Calculated properties

| Crystal | Case | Method | Remark | Initial-state chemical shift of the Ga 1s binding energy from its mean in the defect-free film [eV] | Initial-state gallium 1s core-electron binding energy minus that of the same atom without the defect [eV] |
|---|---|---|---|---|---|
| non-crystalline InGaZnO4 | Ga atom (bonded to 4 O; 3.93 Å from the defect) at an O vacancy holding one H (charge -1; as H on metal; the missing O was bonded to 2 Ga and 2 Zn; nearest metals Zn at 2.0 Å, Ga at 2.0 Å, Zn at 2.0 Å, Ga at 2.4 Å and Zn at 3.3 Å) | r²SCAN | not checked against measurements; a learned potential made the glass; metals trap two of the electrons, and in HSE06 such forms are almost never as stable as charge +1; without the cell's charged background, about 0.2 eV higher per unit of positive charge; with the core hole its sign may differ | -0.11 | -0.06 |